DFT-LDA gives wurtzite AlN with 8.33% Fe on the cation sublattice (fully relaxed, one Al44Fe4N48 SQS, lowest unconstrained polarization switching pathway found for 48 f.u.) (remark: not checked against measurements) an energy barrier to polarisation reversal, ΔE_b of 93.1 meV per formula unit. PBEsol ΔSCF on r2SCAN+rVV10 geometries predicts that a surface Hf atom (bonded to 5 O, and to 2 Cl of the adsorbate; 0.8 Å below the adsorbate-free surface's top heavy atom) beside intact adsorbed Si2Cl6 on bare monoclinic HfO2(001) (coverage 0.95 per nm²) (remark: its lab check passed, but had no case like this; the surface is metastable, as it has a lower form; its calibration, in a metal, may not carry over; at best metastable, as a reacted form is lower; less sure for a transition metal in a compound) has a binding energy E_b of the hafnium 4f7/2 level with respect to the vacuum level of the surface without adsorbates (calibrated to one measured line) of 21.88 eV.